We ran HSE06 on r2SCAN geometries on the Frank partial of interstitial type in Ge (space group Fd-3m) (Burgers vector 1/3⟨111⟩, line along ⟨110⟩, fault plane (111), core structure: 5/7 ring, with every atom fourfold, dipole array with cores 20 Å apart) (remark: this method missed its lab check; the cell has little or no gap, so it may not be converged) and found that its topmost filled level measured from the top of the bulk valence band, at a bulk gap of 0.77 eV is 0.10 eV and its LUMO energy above the bulk valence-band edge, with a bulk bandgap of 0.77 eV is 0.32 eV.

We ran dielectric-dependent r2SCAN hybrid on r2SCAN geometries on the Lomer edge dislocation in AlSb (space group F-43m) (Burgers vector 1/2⟨110⟩, line along ⟨110⟩, glide plane (001), core structure: 5/7 ring, dipole array with cores 22 Å apart) (remark: the same calculation in HSE06 missed its lab check; the crystal between the cell's cores is strongly sheared) and found that its highest occupied electronic state of the two cores, referenced to the bulk valence band edge (bulk Eg = 1.92 eV) is 0.35 eV and its LUMO energy above the bulk valence-band edge, both cores considered, with a bulk bandgap of 1.92 eV is 1.33 eV.

We ran dielectric-dependent r2SCAN hybrid on r2SCAN geometries on the perfect basal screw dislocation in AlN (space group P63mc) (Burgers vector 1/3⟨11-20⟩, line along ⟨11-20⟩, core structure: shuffle set, in the middle of a six-membered ring, dipole array with cores 15 Å apart) (remark: the same calculation in HSE06 missed its lab check) and found that its topmost filled level measured from the top of the bulk valence band, at a bulk gap of 6.64 eV is 0.28 eV and its LUMO energy above the bulk valence-band edge, with a bulk bandgap of 6.64 eV is 6.33 eV.

When the 30° Shockley partial in ZnTe (space group F-43m) (Burgers vector 1/6⟨112⟩, line along ⟨110⟩, glide plane (111), lowest core structure found, dipole array with cores 21 Å apart) is calculated with dielectric-dependent r2SCAN hybrid on r2SCAN geometries (remark: the same calculation in HSE06 missed its lab check), the highest occupied electronic state of the two cores, referenced to the bulk valence band edge (bulk Eg = 2.5 eV) is 0.49 eV and the LUMO energy above the bulk valence-band edge, both cores considered, with a bulk bandgap of 2.5 eV is 2.26 eV.